| compound | symmetry | theory | result |
|---|---|---|---|
| CePdIn5 | P4/mmm | r²SCAN | electron occupation of the 5s subshell per indium atom 1.1; occupied In 5s band center relative to the Fermi level -5.62 eV; electron occupation of the 5p subshell per indium atom 1.9; occupied In 5p band center relative to the Fermi level -3.09 eV |
| LiAg2AuBr6 | P1 | r²SCAN+rVV10 | electron occupation of the 4d subshell per silver atom 9.9; DOS-weighted average of E − E_VBM over occupied Ag 4d states -2.55 eV; electron occupation of the 5d subshell per gold atom 9.3; DOS-weighted average of E − E_VBM over occupied Au 5d states -4.40 eV; electron occupation of the 4p subshell per bromine atom 5.4; DOS-weighted average of E − E_VBM over occupied Br 4p states -2.65 eV |
| C17H9Cl2NO3Pb | P-1 | r²SCAN+rVV10 | electron occupation of the 2p subshell per nitrogen atom 3.5; DOS-weighted average of E − E_VBM over occupied N 2p states -4.50 eV; electron occupation of the 1s subshell per hydrogen atom 0.7; DOS-weighted average of E − E_VBM over occupied H 1s states -5.93 eV; electron occupation of the 6s subshell per lead atom 1.9; DOS-weighted average of E − E_VBM over occupied Pb 6s states -5.64 eV |
| In3GeO6 | Cmc21 | r²SCAN | electron occupation of the 5s subshell per indium atom 0.7; occupied In 5s band center relative to the Fermi level -7.65 eV; electron occupation of the 5p subshell per indium atom 0.7; occupied In 5p band center relative to the Fermi level -6.73 eV; electron occupation of the 4s subshell per germanium atom 0.6; occupied Ge 4s band center relative to the Fermi level -10.72 eV |
| Ca3EuV4O12 | Pm | r²SCAN+U | electron occupation of the 2p subshell per oxygen atom 5.0; occupied O 2p band center relative to the Fermi level -4.34 eV |
| Hf4RhAl | I422 | r²SCAN | electron occupation of the 5d subshell per hafnium atom 3.0; occupied Hf 5d band center relative to the Fermi level -1.59 eV; electron occupation of the 4d subshell per rhodium atom 8.3; occupied Rh 4d band center relative to the Fermi level -3.17 eV; electron occupation of the 3p subshell per aluminum atom 2.5; occupied Al 3p band center relative to the Fermi level -2.57 eV |
| C13H15CuN3O5 | Pc | r²SCAN+rVV10 | electron occupation of the 2p subshell per nitrogen atom 3.4; DOS-weighted average of E − E_VBM over occupied N 2p states -4.98 eV; electron occupation of the 1s subshell per hydrogen atom 0.6; DOS-weighted average of E − E_VBM over occupied H 1s states -6.05 eV; electron occupation of the 3d subshell per copper atom 9.3; DOS-weighted average of E − E_VBM over occupied Cu 3d states -2.08 eV |
| ordered Na0.5Li0.5AcTe2 | P2/m | r²SCAN+rVV10 | electron occupation of the 6d subshell per actinium atom 1.9; electron occupation of the 5f subshell per actinium atom 0.4; DOS-weighted average of E − E_VBM over occupied Ac 5f states -2.04 eV; electron occupation of the 5s subshell per tellurium atom 1.7; DOS-weighted average of E − E_VBM over occupied Te 5s states -9.77 eV; electron occupation of the 5p subshell per tellurium atom 4.7 |
| MgWFe4 | F-43m | r²SCAN | electron occupation of the 5d subshell per tungsten atom 5.2; occupied W 5d band center relative to the Fermi level -2.77 eV; electron occupation of the 3d subshell per iron atom 6.8; occupied Fe 3d band center relative to the Fermi level -2.61 eV |
| AcGaOS2 | Pbcm | r²SCAN | electron occupation of the 4s subshell per gallium atom 0.7; DOS-weighted average of E − E_VBM over occupied Ga 4s states -7.25 eV; electron occupation of the 4p subshell per gallium atom 1.1; DOS-weighted average of E − E_VBM over occupied Ga 4p states -4.90 eV; electron occupation of the 6d subshell per actinium atom 1.4; DOS-weighted average of E − E_VBM over occupied Ac 6d states -3.16 eV |
| SrMgPdSn2 | I-4m2 | r²SCAN | electron occupation of the 4d subshell per palladium atom 9.5; occupied Pd 4d band center relative to the Fermi level -2.69 eV; electron occupation of the 5s subshell per tin atom 1.6; occupied Sn 5s band center relative to the Fermi level -7.41 eV; electron occupation of the 5p subshell per tin atom 3.5; occupied Sn 5p band center relative to the Fermi level -2.19 eV |
| Ca2Au4Al3 | Cmce | r²SCAN | electron occupation of the 5d subshell per gold atom 9.7; occupied Au 5d band center relative to the Fermi level -5.35 eV; electron occupation of the 3p subshell per aluminum atom 2.6; occupied Al 3p band center relative to the Fermi level -3.46 eV |
| Tl3CeBi2Se6 | C2/m | r²SCAN+rVV10 | electron occupation of the 6s subshell per thallium atom 1.9; DOS-weighted average of E − E_VBM over occupied Tl 6s states -5.28 eV; electron occupation of the 6p subshell per thallium atom 1.0; electron occupation of the 5d subshell per cerium atom 1.7; electron occupation of the 4f subshell per cerium atom 1.2; DOS-weighted average of E − E_VBM over occupied Ce 4f states -0.21 eV |
| La6Co3Te | P21/m | r²SCAN | electron occupation of the 5s subshell per tellurium atom 1.7; occupied Te 5s band center relative to the Fermi level -11.78 eV; electron occupation of the 5p subshell per tellurium atom 4.5; occupied Te 5p band center relative to the Fermi level -3.54 eV |
| BaCrF4 | C2/m | r²SCAN+U | electron occupation of the 5p subshell per barium atom 5.9; DOS-weighted average of E − E_VBM over occupied Ba 5p states -11.62 eV; electron occupation of the 3d subshell per chromium atom 4.3; DOS-weighted average of E − E_VBM over occupied Cr 3d states -0.97 eV; electron occupation of the 2p subshell per fluorine atom 5.8; DOS-weighted average of E − E_VBM over occupied F 2p states -4.64 eV |
| Sr5Sn2 | Ibam | r²SCAN | electron occupation of the 5s subshell per tin atom 1.7; occupied Sn 5s band center relative to the Fermi level -6.90 eV; electron occupation of the 5p subshell per tin atom 4.4; occupied Sn 5p band center relative to the Fermi level -1.51 eV |
| DyCrO4 (dysprosium chromate) | I4122 | r²SCAN+U | electron occupation of the 5d subshell per dysprosium atom 1.1; DOS-weighted average of E − E_VBM over occupied Dy 5d states -4.68 eV; electron occupation of the 3d subshell per chromium atom 3.9; DOS-weighted average of E − E_VBM over occupied Cr 3d states -4.98 eV; electron occupation of the 2p subshell per oxygen atom 4.8; DOS-weighted average of E − E_VBM over occupied O 2p states -4.08 eV |
| Sc2Ru5B2As | P4/mbm | r²SCAN | electron occupation of the 3d subshell per scandium atom 1.8; occupied Sc 3d band center relative to the Fermi level -2.22 eV; electron occupation of the 4d subshell per ruthenium atom 7.3; occupied Ru 4d band center relative to the Fermi level -2.46 eV; electron occupation of the 2p subshell per boron atom 2.4; occupied B 2p band center relative to the Fermi level -3.92 eV |
| Sc2Ni4GaSi3 | P-4m2 | r²SCAN | electron occupation of the 4p subshell per gallium atom 2.5; occupied Ga 4p band center relative to the Fermi level -4.08 eV; electron occupation of the 3p subshell per silicon atom 3.1; occupied Si 3p band center relative to the Fermi level -3.76 eV |
| Ni2PtS6 | C2/m | r²SCAN+rVV10 | electron occupation of the 3d subshell per nickel atom 8.4; DOS-weighted average of E − E_VBM over occupied Ni 3d states -3.25 eV; electron occupation of the 5d subshell per platinum atom 8.2; DOS-weighted average of E − E_VBM over occupied Pt 5d states -4.50 eV; electron occupation of the 3p subshell per sulfur atom 4.4; DOS-weighted average of E − E_VBM over occupied S 3p states -3.68 eV |
| Sc4RhCu2Zn | R-3m | r²SCAN | electron occupation of the 3d subshell per zinc atom 9.9; occupied Zn 3d band center relative to the Fermi level -7.25 eV |
| Ba2Rh3 | Fdd2 | r²SCAN | electron occupation of the 5p subshell per barium atom 5.9; occupied Ba 5p band center relative to the Fermi level -13.27 eV; electron occupation of the 4d subshell per rhodium atom 8.5; occupied Rh 4d band center relative to the Fermi level -1.94 eV |
| Ba2Mg2Bi3 | C2/m | r²SCAN+rVV10 | electron occupation of the 5p subshell per barium atom 6.0; DOS-weighted average of E − E_VBM over occupied Ba 5p states -13.90 eV; electron occupation of the 6s subshell per bismuth atom 1.8; DOS-weighted average of E − E_VBM over occupied Bi 6s states -10.44 eV; electron occupation of the 6p subshell per bismuth atom 4.7; DOS-weighted average of E − E_VBM over occupied Bi 6p states -1.90 eV |
| C24H40O2 | P-1 | r²SCAN+rVV10 | electron occupation of the 2p subshell per carbon atom 2.9; DOS-weighted average of E − E_VBM over occupied C 2p states -4.81 eV; electron occupation of the 1s subshell per hydrogen atom 0.7; DOS-weighted average of E − E_VBM over occupied H 1s states -4.93 eV; electron occupation of the 2p subshell per oxygen atom 4.4; DOS-weighted average of E − E_VBM over occupied O 2p states -4.83 eV |
| Ra3SrSn2O6 | P-3m1 | r²SCAN | electron occupation of the 5s subshell per tin atom 1.3; DOS-weighted average of E − E_VBM over occupied Sn 5s states -4.73 eV; electron occupation of the 5p subshell per tin atom 1.6; DOS-weighted average of E − E_VBM over occupied Sn 5p states -2.46 eV; electron occupation of the 2p subshell per oxygen atom 5.2; DOS-weighted average of E − E_VBM over occupied O 2p states -2.20 eV |
| BaSiP2 | I-42d | r²SCAN+rVV10 | electron occupation of the 5p subshell per barium atom 6.0; DOS-weighted average of E − E_VBM over occupied Ba 5p states -13.41 eV; electron occupation of the 3p subshell per silicon atom 2.5; electron occupation of the 3p subshell per phosphorus atom 4.2; DOS-weighted average of E − E_VBM over occupied P 3p states -2.57 eV |
| Sr2CaTe3 | P-3m1 | r²SCAN+rVV10 | electron occupation of the 5s subshell per tellurium atom 1.8; DOS-weighted average of E − E_VBM over occupied Te 5s states -9.85 eV; electron occupation of the 5p subshell per tellurium atom 5.4; DOS-weighted average of E − E_VBM over occupied Te 5p states -1.43 eV |
| Sr4Pt3Ga | Pmm2 | r²SCAN | electron occupation of the 5d subshell per platinum atom 9.4; occupied Pt 5d band center relative to the Fermi level -2.70 eV; electron occupation of the 4s subshell per gallium atom 1.6; occupied Ga 4s band center relative to the Fermi level -6.28 eV; electron occupation of the 4p subshell per gallium atom 2.7; occupied Ga 4p band center relative to the Fermi level -2.05 eV |
| Na3Ca3AlP4 | P63mc | r²SCAN | electron occupation of the 3p subshell per aluminum atom 2.1; electron occupation of the 3p subshell per phosphorus atom 4.7; DOS-weighted average of E − E_VBM over occupied P 3p states -1.50 eV |
| Cd2(PO4)F | C2/c | r²SCAN | electron occupation of the 2p subshell per fluorine atom 5.8; DOS-weighted average of E − E_VBM over occupied F 2p states -3.05 eV |
| YMg11Pt | C2/m | r²SCAN | electron occupation of the 4d subshell per yttrium atom 2.7; occupied Y 4d band center relative to the Fermi level -1.17 eV; electron occupation of the 5d subshell per platinum atom 9.5; occupied Pt 5d band center relative to the Fermi level -3.30 eV |
| CuAg4Ga2 | Cmmm | r²SCAN | electron occupation of the 3d subshell per copper atom 9.7; occupied Cu 3d band center relative to the Fermi level -3.19 eV; electron occupation of the 4d subshell per silver atom 9.8; occupied Ag 4d band center relative to the Fermi level -5.09 eV; electron occupation of the 4s subshell per gallium atom 1.4; occupied Ga 4s band center relative to the Fermi level -6.72 eV |